First-principles data

Crystal, Space group, System, Theory, Result, experiment
gallium mononitride (GaN), -, 2D slab, r2SCAN, mean electron effective mass 0.24 electron masses, -
FeTiO₃, "R3c, no. 161", -, PBE, largest spin moment on one atom 3.435 μB; energy relative to the Cmcm structure -107.3 meV/atom, "FeTiO3 (ilmenite, R-3): ordered moment 4 μB (for Fe)"